formula & symmetry & case & theory & remark & result & lab value \\
\hline
SrBi2O4 & - & sheet & GGA-PBE & - & a-axis length 4.372 angstrom; unit-cell edge length b 6.527 angstrom; average nearest-neighbor distance ⟨d$_{NN}$⟩ 2.149 angstrom; thickness d from the bottommost to the topmost atom 6.483 angstrom; shortest Bi nearest-neighbour distance 2.043 angstrom; distance from bismuth to the furthest atom in its first coordination sphere 2.296 angstrom & - \\
SnCdO$_{3}$ & No. 12 & -0.8% biaxial strain in the (100) plane & GGA-PBEsol & - & CBM effective mass 0.19 m_0 & - \\
MoS$_{2}$ & - & 2D form, +1.5% uniaxial strain in its plane, at right angles to a shortest lattice vector & REBO (force field) & - & strain energy E$_{s}$ 2.841 meV atom⁻¹; σ$_{2D}$ (uniaxial, tensile positive) 2.096 N/m & - \\
SiZrCN & No. 123 & - & GGA-PBEsol & - & Θ$_{D}$ (elastic) 791.9 K & - \\
VZrHfN$_{3}$ & No. 156 & -0.8% biaxial strain in the (0001) plane & GGA-PBEsol & doubtful & volume per atom 10.5 Å³/atom & - \\
ordered GaSb$_{0.5}$As$_{0.5}$ & No. 216 & - & HSE & - & theoretical bandgap energy 0.17 eV & GaSb0.5As0.5 (alloy, F-43m): band gap = 0.81 eV \\
AlGa$_{2}$As$_{3}$ & No. 8 & - & DFT-LDA & - & theoretical bandgap energy 0.56 eV & - \\
ScNbInC & P63mc & - & GGA-PBE & - & D(E) averaged from about 0.2 eV below to about 0.2 eV above E$_{F}$ 0.348 states/eV per atom & - \\
SnTi$_{2}$Ba$_{3}$O$_{9}$ & No. 123 & - & GGA-PBEsol & - & CBM effective mass 0.64 m_0 & - \\
RhAl$_{2}$ & No. 123 & +2.25% shear strain between [100] and [001] & GGA-PBE & without LO-TO splitting & top zone-centre optical mode 359 cm-1 & - \\
ordered Hf$_{0.5}$Zr$_{0.5}$GeO$_{4}$ & No. 12 & - & r²SCAN+D3(BJ) & - & CBM effective mass 1.01 m_0 & - \\
ordered FeSn$_{0.25}$Ge$_{1.75}$ & No. 38 & +2% biaxial strain in the (100) plane & DFT-LDA & - & net magnetic moment μ 0.46 Bohr magnetons per atom & - \\